Simulation summary

With r2SCAN ΔSCF on r2SCAN+rVV10 geometries, we obtain for a surface Ge atom (bonded to 3 Ge, and to Cl of the adsorbate; 0.6 Å below the adsorbate-free surface's top heavy atom) beside intact adsorbed BCl3 on p(2×2) asymmetric-dimer reconstruction of clean Ge(100) (adsorption density 0.78 nm⁻²) (remark: its lab check passed, but had no case like this; partly dissociated, with a bond stretched by over 18%; a 3p hole stands in for the 3d one; at best metastable, as a reacted form is lower) a binding energy Eb of the germanium 3d5/2 level with respect to the vacuum level of the surface without adsorbates (calibrated to one measured line) of 34.13 eV, a germanium 3d5/2 core-electron binding energy shift (ΔCEBE) from the same level in the substrate of 0.33 eV, an initial-state contribution to the Ge 3d5/2 core-level shift relative to the substrate peak of 0.25 eV and a final-state term of ΔEB(Ge 3d5/2) relative to the substrate peak of 0.08 eV.